First-principles data

| Formula | Symmetry | Functional | Remark | Bulk over shear modulus | Longitudinal sound speed [km/s] | Transverse sound speed [km/s] | Mean sound speed [km/s] | Debye temperature [K] | Minimum lattice thermal conductivity [W/(m K)] |
|---|---|---|---|---|---|---|---|---|---|
| La1 P1 Rh2 Sb1 | P4/nmm, no. 129 | DFT-r2SCAN | metallic, and in good metals electrons carry most of the heat | 2.21 | 5.09 | 2.70 | 3.02 | 334 | 0.81 |